Simulation summary

cubic CuCs2F6 [Fm-3m], -4.5% biaxial strain in the (001) plane, other dimensions held | DFT-PBEsol (remark: doubtful) | shortest distance from F to its first shell of neighbours 1.820 Å | longest distance from F to its first shell of neighbours 1.868 Å
Ba2TiNbO6 [P4/mmm], on the lattice of Ba2HfNbO6 | DFT-PBE | density of states within about 0.2 eV of the Fermi level 0.237 states/eV per atom
monoclinic ZrHfSi2O8 [P2] | DFT (LDA) (remark: doubtful: it includes the strain energy of another functional's geometry) | formation energy -3.36 eV per atom
monoclinic Pt2GeSi [Pm], at 6 GPa | DFT-PBEsol | volume 15.1 Å³ per atom
trigonal Al2Ga2Sb3P [P3m1], +3% biaxial strain in the (0001) plane | TPSS (remark: doubtful: it includes the strain energy of another functional's geometry) | energy relative to the unstrained cell 9.217 meV/atom
ZrS2, two-dimensional (2D) nanosheet, on the lattice of TiS2 | DFT-PBE | ionization energy 5.76 eV
6H-SiC [P63mc], started as P63mc (form 2) | DFT-PBE (remark: doubtful: it includes the strain energy of another functional's geometry) | energy relative to the P3m1 structure -550.8 meV/atom
B2 IrAl [Pm-3m] | SevenNet-l3i5 (machine-learned potential) | volume 13.7 Å³ per atom
rhombohedral Al4AsSb3 [R3m], +3% biaxial strain in the (0001) plane, other dimensions held | DFT-PBEsol (remark: without LO-TO splitting) | highest zone-center phonon 336 cm⁻¹
C15 V2Ta [Fd-3m], -0.75% uniaxial strain along [001] | DFT-PBE | energy relative to the unstrained cell 0.297 meV/atom | uniaxial stress, positive in tension -0.914 GPa
rhombohedral Sn2SSe [R-3m], -2% biaxial strain in the (10-10) plane | DFT (LDA) | volume 23.9 Å³ per atom
TiAl3 [Imm2] | EAM (force field) | volume 17.4 Å³ per atom
SrAl2ZrO6 [P4/mmm] | HSE06@PBE | theoretical band gap 3.63 eV
InAl4Sb5 [R3m] | DFT-r2SCAN | lattice constant a 4.424 Å | lattice constant c 54.19 Å | density 4.509 g/cm³ | mean distance to the nearest neighbour 2.687 Å
orthorhombic AlW [Cmmm] | MS2 | density of states within about 0.2 eV of the Fermi level 0.446 states/eV per atom | mean Fermi velocity 6.994 10⁵ m/s
orthorhombic WTi [Cmmm], -1% biaxial strain in the (001) plane | PET-OMat-S (machine-learned potential) | volume 16.1 Å³ per atom